Calculated properties

We ran r²SCAN on BaSrCaSeO6 [F-43m] and found that its largest Pockels coefficient is 0.73 pm/V, its largest n3r is 5.24 pm/V, its largest n3r over the permittivity along the field is 0.28 pm/V and its refractive index is 1.931. When electron transport in RhAsO4 [I4_1md] is calculated with HSE06 with spin–orbit coupling, the highest power factor over relaxation time (300 K) is 3.4 ×10¹⁰ W/(m K² s), the highest power factor over relaxation time (600 K) is 9.4 ×10¹⁰ W/(m K² s) and the highest power factor over relaxation time (900 K) is 17 ×10¹⁰ W/(m K² s). When Ba3SrRhO6 [R-3c] (at 300 K) is calculated with r²SCAN, the median free path (heat carriers) is 22 nm, the median speed (heat carriers) is 2.5 km/s and the median lifetime (heat carriers) is 8.7 ps. We ran r²SCAN on Sr2NiN2 [I4/mmm] and found that its nearest neighbours (Ni–N) is 1.74 Å and its nearest neighbours (Sr–N) is 2.63 Å.